Crystal	Symmetry	System	Method	Remark	Result
S1 Sc5 Se4	I4/m	(110) surface, 12.0 Å slab	HISS+SOC	-	vacuum work function 2.77 eV
C5 Ge2 Si7	Imm2	P(Ge), 1-in-4 replacement	r²SCAN	-	lattice parameter along the a axis 3.172 angstrom; b lattice parameter 23.82 angstrom; c-axis lattice parameter 4.658 angstrom; mean dopant-site bond length (CN = 4) 2.227 angstrom; relative change in volume per atom -0.528 %
Ir1 Ni1 Sn4	P4/mmm	(101) surface, 3.6 Å slab	r²SCAN	doubtful	electronic DOS in a window of about ±0.2 eV centered on the Fermi energy 0.631 states/eV per atom
Hf4 Ni1 Si1	I422	V(Hf)⁰, 24 atoms per supercell	HISS	-	electronic DOS in a window of about ±0.4 eV centered on the Fermi energy 0.663 states/eV per atom